A Mo atom (bonded to O and 4 Cl, and to 2 O of the surface) of intact adsorbed MoOCl4 on hydroxylated monoclinic ZrO2(-111) surface (4.5 bridging OH/nm²) (adsorbed at a surface density of 0.75 × 10¹⁴ per cm²) was studied in r²SCAN ΔSCF on r²SCAN+rVV10 geometries (remark: not checked against measurements; a bond of the surface opens; less sure for a transition metal in a compound), where its initial-state part of the Mo 3d5/2 BE shift, referenced to Mo bonded to O and 4 Cl in gaseous MoOCl4 equals -0.96 eV. A Mo atom (in F6Mo; bonded to 6 F, and to O of the surface) of reacted MoF6 (split into F5MoO (with O from the slab, on Ga) and F (on Ga)) on hydroxyl-terminated beta-Ga2O3 (010) surface carrying 5.8 OH/nm² at terminal sites and 5.8 OH/nm² at bridging sites (adsorbed at a surface density of 0.73 × 10¹⁴ per cm²) was studied in r²SCAN ΔSCF on r²SCAN+rVV10 geometries (remark: not checked against measurements; other products may be lower; less sure for a transition metal in a compound), where its initial-state contribution to the Mo 3d5/2 core-level shift relative to Mo bonded to 6 F in gas-phase MoF6 equals -2.79 eV.